With DFT (r2SCAN), we obtain for an additional O atom in a-Ti38B25N37 (mean of the values at each cell's most stable position) (remark: a most stable site has a host atom moved to another place, and a lower one may have been missed; a learned potential made the glass) a d_min(O–host) of 1.94 Å and a number of nearest neighbors of O of 3.7.